DFT results

With DFT (r2SCAN), we obtain for LaHgGe (space group C2/m) a mean Bader basin volume (La) of 23.8 Å³, a mean Bader basin volume (Hg) of 28.9 Å³ and a mean Bader basin volume (Ge) of 25.2 Å³. Calculations on Pt2O2F3 (space group C2/c) with DFT (r2SCAN) yield a resistivity times mean free path along worst axis of 452 ×10⁻¹⁶ Ω m².